Calculated properties

When the reaction CH3CH(CH3)NCH(O)CHNCH(CH3)CH3* → iPr-dad* + O* on Ni(111) (iPr-dad: 1,4-diisopropyl-1,4-diazabutadiene) is calculated with RPBE//rev-vdW-DF2, the activation barrier from the adsorbed reactant is 0.63 eV.

We ran ωB97X-D3(BJ) on the silyl-transfer reaction PtCl2(CO)2 + SiH2Cl2 → Pt(SiHCl2)Cl(CO)2 + HCl in the gas phase and found that its reaction entropy at 298 K and 1 bar is -9.3 J/(mol K) and its zero-point contribution to the reaction enthalpy is -6.7 kJ/mol.

We ran RPBE on an interstitial nitrogen atom in Al3Ni (Pnma) (remark: not checked against measurements) and found that its formation energy relative to that of N's most stable site (extreme Al-rich limit, where a native defect costs no energy) is 0.76 eV, its formation energy relative to that of N's most stable site (extreme Ni-rich limit, where a native defect costs no energy) is 0.00 eV and its formation energy relative to that of N's most stable site (chemical potentials midway between their two extremes) is 0.00 eV.

When the breaking of the Si–N bond by an aqueous HF2⁻ ion in a Si(OSiH3)2(OH)-NHSiH3 cluster representing silicon oxynitride (with 3 extra explicit water molecules and 1 M etchant, via an associative route) is calculated with PBE0-D3(BJ)/SMD//B3LYP-D4 (remark: this method missed its lab check; the change with temperature is unreliable; a lower path may exist; ωB97M-V's Si-N barriers are far below those from measured etch rates), the log10 of the Eyring rate per bond in s⁻¹ (80 °C, 1 mol/L of etchant) is 1.8.

We ran LAK on r2SCAN geometries on an O atom (bonded to 3 In; 3.00 Å from the defect) at interstitial H (charge +1; as a hydroxyl; nearest metals In at 2.6 Å, In at 2.7 Å, Ga at 2.8 Å, In at 2.8 Å and Ga at 2.9 Å) in a-InGaO (In:Ga = 1:1) (remark: such values missed their lab check; a learned potential made the glass) and found that its quadrupole coupling C_Q of ¹⁷O is 3.94 MHz.

When AlN (P6_3mc) (B4 structure, tensile axis ∥ [2-1-13], uniaxial stress state) is calculated with r2SCAN meta-GGA, the true tensile stress (at 26.2% tensile strain) is 46.7 GPa.

We ran scalar-relativistic r2SCAN on the rhodium–cesium neutral-atom pair in isolation (lowest-lying electronic state obtained) and found that its energy of the next electron configuration found above the lowest (0.5 Å apart) is 0.86 eV, its energy of the next electron configuration found above the lowest (0.6 Å apart) is 0.33 eV, its energy of the next electron configuration found above the lowest (0.7 Å apart) is 0.38 eV, its energy of the next electron configuration found above the lowest (0.8 Å apart) is 0.29 eV, its energy of the next electron configuration found above the lowest (0.9 Å apart) is 0.23 eV and its energy of the next electron configuration found above the lowest (2.2 Å apart) is 0.60 eV.

When the gas-phase oxidative-addition reaction [Ir(acac)(CO)] + HCl → [IrH(acac)Cl(CO)] (acac: acetylacetonate) is calculated with ωB97X-D3(BJ), the Hirshfeld charge on the Ir in the product is 0.27 e.

When ZrO2 (polar orthorhombic Pca2₁) doped with Sm on 6.25% of the cation sublattice and charge-balanced by vacancies on 1.56% of O sites (fully relaxed, one Zr30Sm2O63 special quasirandom structure (SQS), single-domain, x_1 along the long axis and x_3 along P, with P referenced to fluorite) is calculated with r2SCAN+rVV10 (remark: not checked against measurements), the piezoelectric constant e33 is -1.69 C/m², the piezoelectric constant e31 is -1.44 C/m², the piezoelectric constant e32 is -1.90 C/m², the piezoelectric constant e15 is -0.21 C/m² and the piezoelectric constant e24 is 0.70 C/m².

When a Zn atom (neighbours O at 1.95, 1.99 and 2.18 Å; H at 1.55 Å; nearest metal Zn at 2.73 Å; 1.55 Å from the defect) at interstitial H (charge -1; as H on metal; nearest metals Zn at 1.5 Å, In at 2.2 Å, Zn at 2.5 Å, In at 2.6 Å and Zn at 2.8 Å) in a-InZnO (In:Zn = 1:2) is calculated with LAK on r2SCAN geometries (remark: such values missed their lab check; a learned potential made the glass; usually not the lowest form at this charge; includes a lasting rearrangement of the glass), the quadrupole coupling C_Q of ⁶⁷Zn is 29.1 MHz and the field-gradient asymmetry η is 0.64.

When the titanium–bismuth neutral-atom pair in isolation (lowest state identified, atoms colliding head-on, vs. initial relative kinetic energy) is calculated with scalar-relativistic PBE0 (remark: not checked against measurements), the distance of closest approach (at 300 eV) is 0.902 Å, the distance of closest approach (at 1000 eV) is 0.654 Å and the distance of closest approach (at 3000 eV) is 0.4659 Å.

We ran rev-vdW-DF2 on r2SCAN+rVV10 geometries on the reaction Si-O + NH3 → Si-NH2 + H-O of one molecule with one Si-O bond in amorphous-phase Al2SiO5 (single site picked for low TS energy, d(Si–O) = 1.57 Å, attacked Si coordination 4 O, leaving O coordination 1 Si + 1 Al, ∠Si–O–Al = 147°) (remark: barely checked against measurements; a learned potential made the glass; other bonds change too; probably about 0.2 eV too low, to judge by coupled cluster on molecules; the search is unsure in glasses with a metal; the attacked bond doesn't fully break) and found that its transition-state energy (relative to the free gas and the empty glass) is 0.71 eV.

When thermal ALD of RuSi on Ru/Si-terminated CsCl-type RuSi(110) from Ru(acac)3, then Si3H8 (doses: 10 Pa for 2 s then 100 Pa for 10 s, with 5 s purges, acac: acetylacetonate) is calculated with a mean-field microkinetic model on optB88-vdW//rev-vdW-DF2 (worse than guessing on published processes) (remark: this model missed its lab check; the model has no sink for the precursor's carbon, so any that stays limits growth; saturation is unsure, as dense layers rebuild the surface; no growth of RuSi, with solid SiO2 favoured; that may be false, as this functional puts deposition too far uphill), the net Ru growth per cycle (400 °C) is 0.00 atoms/nm² and the net Si growth per cycle (400 °C) is 0.00 atoms/nm².

When Sc(CH3NC(CH3)NCH2)(Me-amd) adsorbed on Al/Sc-terminated Al3Sc(111) (Me-amd: N,N'-dimethylacetamidinate) is calculated with optB88-vdW//rev-vdW-DF2 (remark: the same calculation in rev-vdW-DF2 missed its lab check), the formation energy (against Sc(s), CH4(g), NH3(g) and H2(g)) is 4.33 eV.

We ran rev-vdW-DF2 on CH3CH2CHC adsorbed on the Al-terminated Al3Ti(110) surface and found that its shortest bond from adsorbate C to surface Al is 1.96 Å, its shortest bond from adsorbate C to surface Ti is 2.23 Å and its longest C-C bond length within the adsorbate is 1.54 Å.

When a Ga atom (bonded to 4 O; 3.43 Å from the defect) at interstitial H (charge -1; as a hydroxyl; nearest metals Ga at 2.7 Å, In at 2.7 Å, In at 2.8 Å, In at 2.9 Å and In at 3.1 Å) in amorphous In-Ga-Zn oxide (In:Ga:Zn = 2:2:1) is calculated with HSE06 on r2SCAN geometries (remark: such values missed their lab check; a learned potential made the glass; metals trap two of the electrons, and in HSE06 such forms are almost never as stable as charge +1), the quadrupole coupling C_Q of ⁷¹Ga is -14.8 MHz.

We ran r2SCAN+rVV10 on the reaction SiH3(g) + H* → SiH4(g) (abstraction by a radical) at a surface Ge atom on H-covered Ge(111) (1.25 nm² cell) (remark: not checked against measurements) and found that its reaction energy (from the separated reactants to the separated products) is -0.83 eV.

When CrB-type CaSi (Cmcm) ((110) top surface, current along [001], single crystal with fully diffuse surfaces) is calculated with r2SCAN + a Boltzmann size-effect model (remark: not checked against measurements; its bulk resistivity comes from a calculation that missed its lab check), the thin-film resistivity at 295 K (5 nm thick) is 40.1 μΩ cm, the thin-film resistivity at 295 K (10 nm thick) is 32.0 μΩ cm and the thin-film resistivity at 295 K (20 nm thick) is 27.6 μΩ cm.

We ran DFT (PBEsol) on CsCl-type PdCu (remark: not checked against measurements) and found that its squared Drude plasma energy is 35.9 eV².

We ran r2SCAN with HSE06 band edges on an interstitial tungsten atom in HfSiO4 (I4_1/amd) (dopant-favourable growth limit, μ_W − μ_W(elemental) = 0 eV) (remark: a lower state may be missing; an unsure finite-size correction; not checked against measurements) and found that its formation energy with Fermi level at valence band top (charge +6) is -9.51 eV, its formation energy with Fermi level at valence band top (charge +5) is -8.06 eV, its formation energy with Fermi level at valence band top (charge +4) is -4.88 eV, its formation energy with Fermi level at valence band top (charge +3) is -2.94 eV and its formation energy with Fermi level at valence band top (charge -4) is 32.58 eV.

When CHCN* dissociation into CH* and CN* on Co(0001) is calculated with r2SCAN+rVV10//rev-vdW-DF2 (remark: the same calculation in rev-vdW-DF2 missed its lab check), the activation barrier from the adsorbed reactant is 0.80 eV.

When a 4-layer stack of BN in Ab Ca Ab Bc stacking (stacking notation starts at the bottom, capitals mark anions) is calculated with HSE06 on r2SCAN+rVV10 geometries (remark: not checked against measurements), the mean electrostatic potential at layer 2's atoms minus layer 1's (from the bottom) is -87.0 mV, the mean electrostatic potential at layer 3's atoms minus layer 2's (from the bottom) is 113.3 mV and the mean electrostatic potential at layer 4's atoms minus layer 3's (from the bottom) is 91.1 mV.

We ran a mean-field microkinetic model on rev-vdW-DF2 (worse than guessing on published processes) on two-step thermal ALD of rhodium on Rh(111) (Rh(EtCp)(1,5-COD) dose, then CH3OH dose) (doses: 10 Pa for 2 s then 100 Pa for 10 s, with 5 s purges, cod: 1,5-cyclooctadiene) (remark: this model missed its lab check; the model has no sink for the precursor's carbon, so any that stays limits growth; no growth of Rh, with solid C favoured; that may be false, as this functional puts deposition too far uphill) and found that its net Rh growth per cycle (100 °C) is 0.00 atoms/nm², its net Rh growth per cycle (200 °C) is 0.00 atoms/nm², its net Rh growth per cycle (300 °C) is 0.00 atoms/nm² and its net Rh growth per cycle (400 °C) is 0.00 atoms/nm².

We ran HSE06 on r2SCAN geometries on an O atom (neighbours Zn at 1.85 Å (which has 3 O), Zn at 1.93 Å (4 O), In at 2.04 Å (4 O); 2.91 Å from the defect) at an O vacancy (charge 0; the missing O was bonded to 1 In and 1 Ga; nearest metals In at 1.6 Å, Ga at 1.6 Å, In at 3.2 Å, Zn at 3.6 Å and Ga at 3.8 Å) in amorphous InGaZnO4 of low density (4.75 g/cm³) (remark: such values missed their lab check; a learned potential made the glass) and found that its quadrupole coupling C_Q of ¹⁷O is 5.44 MHz and its field-gradient asymmetry η is 0.35.

When a vacancy of In in zinc-blende InP (F-43m) (charge -2, spin 1/2, about C3v symmetry, nucleus: In with 4 P at 2.56 Å, 6.36 Å from the atom with the most spin, mean of 3 alike) is calculated with HSE06 hybrid DFT, the net spin on the atom (in its Voronoi cell) is 0.005 electrons, the net p spin on the atom (in its PAW sphere) is 0.005 electrons and the net d spin on the atom (in its PAW sphere) is 0.001 electrons.

We ran PBE0-D3(BJ)//ωB97X-D3(BJ) on the electron-induced heterolytic cleavage TaClBr2 → TaClBr⁺ + Br⁻ in the gas phase (remark: not checked against measurements; a ground state's spin is unsure) and found that its thermochemical threshold energy at 0 K is 8.48 eV.

When the helium–vanadium neutral-atom pair in isolation (lowest-energy state found, classical scattering from the repulsive branch, as a function of c.m. collision energy) is calculated with scalar-relativistic MP2 (remark: not checked against measurements), the momentum-transfer cross section (at 100 eV) is 1.23 Å², the momentum-transfer cross section (at 300 eV) is 0.570 Å², the momentum-transfer cross section (at 1000 eV) is 0.217 Å² and the momentum-transfer cross section (at 3000 eV) is 0.0698 Å².

When GaN:Ca,Ti (16.7 and 16.7 cat%, respectively), layered hexagonal structure with the layers fixed flat (zero external stress, random alloy modelled by one Ga32Ca8Ti8N48 SQS) is calculated with r2SCAN+rVV10, the mean Bader charge of Ga is 1.66 e, the mean Bader charge of Ca is 1.43 e, the mean Bader charge of Ti is 2.05 e and the mean Bader charge of N is -1.69 e.

When the reaction Si-CH3 + HCl → Si-Cl + CH4 of one molecule with one Si-CH3 bond in Si22C22O33H66 model of organosilicate glass (SiCOH) with a methyl-to-silicon ratio of 1 (transition-state geometry for breaking one typical 1.84 Å bond joining the target Si (neighbors: 3 O, 1 C) to the leaving C (neighbors: 3 H, 1 Si, angles to this bond 111°, 111° and 111°)) is calculated with r2SCAN+rVV10 (remark: the glass is a bond-switching model), the Bader charge of the attacked Si is 3.15 e, the Bader charge of the leaving C is -0.38 e, the Bader charge of the molecule's Cl is -0.70 e and the Bader charge of the transferred H is 0.08 e.

We ran CCSD(T)//ωB97X-D3(BJ) on the reaction (CH2SiH3)2(g) + e⁻ → SiH3CH2CH2SiH2⁻(g) + H(g) (parent molecule: 1,4-disilabutane) (remark: not checked against measurements) and found that its thermochemical threshold energy at 0 K is 2.50 eV.

When the nickel–arsenic neutral-atom pair in isolation (most stable electronic state found, E = 0 for the dissociated atoms) is calculated with scalar-relativistic MP2 (remark: not checked against measurements; far from CCSD(T), as second order isn't enough), the interaction energy (1.3 Å apart) is 18.45 eV, the interaction energy (1.4 Å apart) is 9.311 eV, the interaction energy (1.5 Å apart) is 3.506 eV, the interaction energy (1.6 Å apart) is -0.155 eV and the interaction energy (1.8 Å apart) is -3.735 eV.

When H added to a threefold-coordinated Si atom (bonded to three C) near the 4H-SiC(1-100)–SiO2 interface (interface 2, 0.4 Å inside the 4H-SiC) is calculated with r2SCAN meta-GGA (remark: one site in one model; this method missed its lab check), the Si-H bond length (charge state 0) is 1.471 Å, the harmonic Si-H stretch wavenumber (charge state 0) is 2288 cm-1, the anharmonic Si-H stretch wavenumber (charge state 0) is 2224 cm-1, the harmonic Si-D stretch wavenumber (charge state 0) is 1646 cm-1 and the anharmonic Si-D stretch wavenumber (charge state 0) is 1613 cm-1.